Hf3Zr4TaN8 (R-3m), Bi substituting for Zr (site 1 of 2), 1 in 8; DFT (r2SCAN); unit-cell parameter a: 6.416 Å; unit-cell parameter c: 16.33 Å; doped-site bond distance d_avg, averaged over the 6 nearest neighbours: 2.682 Å; volume change per atom: 3.806 %
BaMgAu, (101) film, about 12 Å thick (on the ordered crystal's own axes), with Ge for the outermost Au; DFT (r2SCAN); density of states N(E) averaged over approximately EF ± 0.2 eV: 0.651 states/eV per atom
Cu3Au-type Ni₃Sn, Ti on the Sn site, Ti doping level: 25%; optB86b-vdW; density of states N(E) averaged over approximately EF ± 0.4 eV: 0.739 states/eV per atom
PbSnSe₂(112̄0) (R3̄m), thickness t = 10.6 Å; r²SCAN+SOC (remark: doubtful: it includes the strain energy of another functional's geometry); surface energy σ: 0.39 J/m^2
PbZnCd₂SSe₃ (Pm); PET-OMAD-S (machine-learned potential); mean atomic volume: 27.1 Å³ per atom
Rh2CoRu5Ni4 (Cm); HSEsol; calculated E_gap: 0.00 eV
Zr₂PdH₂ (I4/mmm); r²SCAN+D3(BJ)-ATM; mean atomic volume: 12.8 Å³ per atom
ordered GaP₀.₆As₀.₄(100) (Imm2), thickness t = 7.8 Å; hybrid DFT (HSE06); mean nearest-neighbor separation: 2.359 Å; film thickness (nucleus to nucleus): 6.529 Å; minimum interatomic distance: 2.328 Å
ordered Sn₀.₁₂₅Si₀.₃₇₅Ge₀.₅ (Fmm2), In on the Sn site, substitution level 1/4; DFT (PBEsol); substitutional energy: 0.49 eV
Rh3Al (Pmmn); DFT (r2SCAN); mean atomic volume: 13.7 Å³ per atom
Co₃Se₄ (tricobalt tetraselenide) (I4₁/amd), Sb on the Se site, substitution level 1/16; DFT (PBEsol); density of states N(E) averaged over approximately EF ± 0.4 eV: 0.685 states/eV per atom
TlBC4N4 (C2/c), neutral N-on-B antisite, 40-atom cell; hybrid DFT (HSE06); mean outward displacement of first-shell atoms from the defect site: 0.088 Å; maximum host-atom displacement Δr_max: 1.039 Å